Computed values

We ran r2SCAN+rVV10 on the band of the symmetric Co-Cl stretch of Cl bonded to three Co (mixed with the motion of the slab's own bonds; Mo-Cl stretch of Cl bonded to two Co and Mo; one mode per cell) at the reacting site after the step MoCl5 → MoCl4* + Cl* on clean (0001) surface of cobalt (0.8 nm² cell) (remark: the product may have lower forms) and found that its average bond length for the stretching mode is 2.303 Å, its Cartesian harmonic force constant k coupling the two atoms along their bond is 4.1 eV/Å² and its participation of the named motion in the band is 54 %.